Calculated properties

formula; symmetry; functional; result
Bi3Ga7P3Sb; R3m; r²SCAN; density of states within about 0.4 eV of the Fermi level 0.091 states/eV per atom
S4Se2Zr3; P31m; rVV10; highest zone-centre vibration of the computed cell 300.4 cm⁻¹
N3RuTiZr; P312; r²SCAN; density of states within about 0.4 eV of the Fermi level 0.485 states/eV per atom
Au2Cl6Ra; Immm; r²SCAN; formation energy -1.20 eV/atom